Simulation summary

mBEEF run on NaLiMnS2 (P1) finished: largest local magnetic moment (spin contribution) = 4.355 μ_B
HSE06 run on ScRbSe2O6 (P6_3mc, hexagonal), Cl substitutional on O (Cl_O) (4-fold site), 1 in 24 (remark: doubtful) finished: largest local magnetic moment (spin contribution) = 0.182 μ_B
mTASK run on PaCl4 (I4_1/amd, tetragonal), (110) slab, 8.8 Å film finished: largest local magnetic moment (spin contribution) = 1.341 μ_B
r²SCAN run on Al2ZnSeTe3 (P1, triclinic), neutral missing Zn atom (v_Zn), 35-atom cell finished: largest local magnetic moment (spin contribution) = 0.298 μ_B